First-principles data

Cu<sub>6</sub>InO<sub>8</sub> in Fm-3m, substitutional C on the O site, x_C = 12.5% | PBEsol+DMFT | highest long-lived on-site d-electron moment in the paramagnetic (PM) phase: 0.774 μB | largest equal-time local magnetic moment of any d shell: 0.929 μB
Fe<sub>6</sub>CSi<sub>2</sub> in P-62m | PBEsol+DMFT | highest long-lived on-site d-electron moment in the paramagnetic (PM) phase: 1.438 μB | largest equal-time local magnetic moment of any d shell: 2.093 μB